Calculated properties

rhombohedral NaAg2AlF6 (R-3, rhombohedral), Pb(Na), substituted fraction x = 1/4
functional: PET-MAD-S 1.6 (machine-learned potential)
energy of substitution: 3.0 eV